Computed values

LiFe2Si (Fm-3m) by MACE-MPA-0 (machine-learned potential) → shear modulus (Hill average) 55.27 GPa, Young's modulus (Hill average) 145.2 GPa, elastic constant C11 165.0 GPa, elastic constant C12 112.2 GPa, elastic constant C44 90.19 GPa, Poisson's ratio (Hill average) 0.314
ScFBrI (R3m) by rVV10 → shear modulus (Hill average) 13.31 GPa, Young's modulus (Hill average) 35.46 GPa, elastic constant C11 88.17 GPa, elastic constant C12 50.66 GPa, elastic constant C13 11.93 GPa
calcite LuBO3 (R-3c) by r²SCAN → shear modulus (Hill average) 70.51 GPa, Young's modulus (Hill average) 184.5 GPa, elastic constant C11 300.8 GPa, elastic constant C12 126.7 GPa, elastic constant C13 113.0 GPa, elastic constant C33 184.2 GPa
Zr6RuIn2 (P-62m) by SevenNet-l3i5 (machine-learned potential) → shear modulus (Hill average) 12.14 GPa, Young's modulus (Hill average) 34.88 GPa, elastic constant C11 107.1 GPa, elastic constant C12 94.69 GPa, elastic constant C13 83.05 GPa, elastic constant C33 101.1 GPa
Zn4Hg2Se2TeS3 (C2) by SevenNet-0 (machine-learned potential) → shear modulus (Hill average) 15.84 GPa, Young's modulus (Hill average) 43.05 GPa, Poisson's ratio (Hill average) 0.359, longitudinal speed of sound in a polycrystal 3.532 km/s, transverse speed of sound in a polycrystal 1.657 km/s, elastic Debye temperature 189.8 K
Ba2Ca2Au4As3P (Cm) by PBEsol → shear modulus (Hill average) 35.66 GPa, Young's modulus (Hill average) 90.61 GPa, highest zone-centre vibration of the computed cell 270.2 cm⁻¹, energy of mixing from BaCaAu2As2 and BaCaAu2P2 in the P-3m1 structure 2.242 meV/atom, Poisson's ratio (Hill average) 0.270, longitudinal speed of sound in a polycrystal 3.713 km/s
In3Ga2Al2As7 (R3m) by PBEsol → shear modulus (Hill average) 32.94 GPa, Young's modulus (Hill average) 84.08 GPa, elastic constant C11 111.1 GPa, elastic constant C12 40.66 GPa, elastic constant C13 34.17 GPa, elastic constant C33 123.3 GPa
Cs2ZnF5 (P4/mmm) by SevenNet-l3i5 (machine-learned potential) → shear modulus (Hill average) 8.14 GPa, Young's modulus (Hill average) 21.26 GPa, elastic constant C11 31.35 GPa, elastic constant C12 5.89 GPa, elastic constant C13 10.54 GPa, elastic constant C33 54.43 GPa
AgLi2AsS4 (I-42m) by PET-OMAD-S (machine-learned potential) → shear modulus (Hill average) 12.40 GPa, Young's modulus (Hill average) 33.72 GPa, elastic constant C11 58.66 GPa, elastic constant C12 40.22 GPa, elastic constant C13 31.79 GPa, elastic constant C33 44.11 GPa
MgCu4P2 (P4_2/mnm) by PET-OMAD-S (machine-learned potential) → shear modulus (Hill average) 36.68 GPa, Young's modulus (Hill average) 99.61 GPa, elastic constant C11 174.3 GPa, elastic constant C12 88.76 GPa, elastic constant C13 92.03 GPa, elastic constant C33 157.2 GPa
Al7PSb6 (I-4m2) by SevenNet-0 (machine-learned potential) → shear modulus (Hill average) 19.85 GPa, Young's modulus (Hill average) 53.07 GPa, elastic constant C11 83.35 GPa, elastic constant C12 34.44 GPa, elastic constant C13 43.85 GPa, elastic constant C33 76.09 GPa
Ga3AlP2Sb2 (Pmm2) by optPBE-vdW → shear modulus (Hill average) 35.70 GPa, Young's modulus (Hill average) 88.44 GPa, Poisson's ratio (Hill average) 0.239, Vickers hardness (empirical estimate) 5.391 GPa, longitudinal speed of sound in a polycrystal 4.851 km/s, transverse speed of sound in a polycrystal 2.842 km/s
BaPbSe2 (R-3m) by PET-OMat-S (machine-learned potential) → shear modulus (Hill average) 21.69 GPa, Young's modulus (Hill average) 55.23 GPa, elastic constant C11 66.41 GPa, elastic constant C12 22.81 GPa, elastic constant C13 31.77 GPa, elastic constant C33 59.95 GPa
Sr7CaN4 (R3m) by PET-MAD-S 1.6 (machine-learned potential) → shear modulus (Hill average) 11.04 GPa, Young's modulus (Hill average) 29.25 GPa, elastic constant C11 75.88 GPa, elastic constant C12 20.73 GPa, elastic constant C13 12.04 GPa, elastic constant C33 32.24 GPa
NaLiV2S4 (P-3m1) by PET-OMAD-S (machine-learned potential) → shear modulus (Hill average) 53.59 GPa, Young's modulus (Hill average) 132.2 GPa, elastic constant C11 173.5 GPa, elastic constant C12 55.51 GPa, elastic constant C13 38.35 GPa, elastic constant C33 140.6 GPa
VAg2 (Cmcm) by r²SCAN (remark: not the ground state; doubtful) → shear modulus (Hill average) 36.85 GPa, Young's modulus (Hill average) 97.69 GPa, Poisson's ratio (Hill average) 0.326, longitudinal speed of sound in a polycrystal 4.023 km/s, transverse speed of sound in a polycrystal 2.046 km/s, elastic Debye temperature 266.7 K
Pb3HgTe4 (Cmmm) by GFN1-xTB (tight binding) → shear modulus (Hill average) 43.48 GPa, Young's modulus (Hill average) 111.8 GPa, Poisson's ratio (Hill average) 0.286, longitudinal speed of sound in a polycrystal 3.933 km/s, transverse speed of sound in a polycrystal 2.153 km/s, elastic Debye temperature 231.3 K
Sc3TiIn4 (I4/mmm) by SevenNet-l3i5 (machine-learned potential) → shear modulus (Hill average) 25.31 GPa, Young's modulus (Hill average) 68.22 GPa, elastic constant C11 108.7 GPa, elastic constant C12 46.80 GPa, elastic constant C13 65.64 GPa, elastic constant C33 98.15 GPa
Sn5Se3Te2 (C2/m) by PET-OMAD-S (machine-learned potential) → shear modulus (Hill average) 20.90 GPa, Young's modulus (Hill average) 54.76 GPa, Poisson's ratio (Hill average) 0.310, longitudinal speed of sound in a polycrystal 3.442 km/s, transverse speed of sound in a polycrystal 1.806 km/s, elastic Debye temperature 197.7 K
TiVC (I-42d) by PET-MAD-S 1.6 (machine-learned potential) → shear modulus (Hill average) 98.40 GPa, Young's modulus (Hill average) 255.2 GPa, elastic constant C11 401.0 GPa, elastic constant C12 76.15 GPa, elastic constant C13 136.7 GPa, elastic constant C33 384.9 GPa
Li2GaAlSe4 (I-42m) by MACE-MPA-0 (machine-learned potential) → shear modulus (Hill average) 18.71 GPa, Young's modulus (Hill average) 47.82 GPa, elastic constant C11 55.31 GPa, elastic constant C12 36.23 GPa, elastic constant C13 23.52 GPa, elastic constant C33 49.30 GPa
NaBaTeF (P4/nmm) by PBEsol → shear modulus (Hill average) 18.15 GPa, Young's modulus (Hill average) 46.48 GPa, elastic constant C11 64.91 GPa, elastic constant C12 18.60 GPa, elastic constant C13 27.42 GPa
Ca2Na2SeTeF2 (P4mm) by PBEsol → shear modulus (Hill average) 19.52 GPa, Young's modulus (Hill average) 51.10 GPa, elastic constant C11 78.65 GPa, elastic constant C12 22.05 GPa, elastic constant C13 31.44 GPa
BaHfAs2O8 (P-3) by PBEsol → shear modulus (Hill average) 28.04 GPa, Young's modulus (Hill average) 65.57 GPa, elastic constant C11 63.26 GPa, elastic constant C12 -0.23 GPa, elastic constant C13 28.54 GPa